Task: estimate the r2SCAN result for an O atom (bonded to 3 Ga; 2.42 Å from the defect) (the lower in coupling of 2 such) at an O vacancy with two H 4.2 and 7.2 Å away (charge +2; as one H on metal and a hydroxyl; the missing O was bonded to 3 Ga; the metals nearest to the vacant site are Ga at 1.9 Å, Ga at 2.2 Å, Ga at 2.3 Å, Ga at 3.0 Å and Ga at 3.0 Å) in amorphous In-Ga oxide (In:Ga = 1:5) (remark: such values missed their lab check; a learned potential made the glass).
Answer: quadrupole coupling C_Q of ¹⁷O 5.45 MHz and field-gradient asymmetry η 0.57

Q: What does r²SCAN with semicore states give for an O atom (bonded to 1 In, 1 Ga and 1 Zn at 1.89 to 2.09 Å) in amorphous In-Ga-Zn oxide (In:Ga:Zn = 3:2:1) (defect-free, quenched sample 5) (remark: such values missed their lab check; a learned potential made the glass)?
A: The quadrupole coupling C_Q of ¹⁷O is 5.43 MHz.

Q: What does HSE06 on r²SCAN geometries give for an O atom (bonded to 3 In; 3.38 Å from the defect) at an O vacancy (charge +2; the missing O was bonded to 2 In and 2 Zn; nearest metals Zn at 2.3 Å, In at 2.4 Å, In at 2.4 Å, Zn at 2.7 Å and In at 3.8 Å) in a-In-Zn-O (cation ratio In:Zn = 5:1) (remark: such values missed their lab check; a learned potential made the glass)?
A: The quadrupole coupling C_Q of ¹⁷O is 5.68 MHz.

Q: What does r2SCAN give for an O atom (bonded to 4 Zn; 3.30 Å from the defect) at an O vacancy holding one H (charge -1; as H on metal; the missing O was bonded to 1 In and 3 Zn; nearest metals Zn at 1.6 Å, Zn at 1.9 Å, In at 2.1 Å, Zn at 2.5 Å and Zn at 3.1 Å) in a-In-Zn-O (cation ratio In:Zn = 1:5) (remark: such values missed their lab check; a learned potential made the glass; it may ionize in a larger cell; metals trap two of the electrons, and in HSE06 such forms are almost never as stable as charge +1; the sign means little, as η is near 1)?
A: The quadrupole coupling C_Q of ¹⁷O is -2.03 MHz and the field-gradient asymmetry η is 0.96.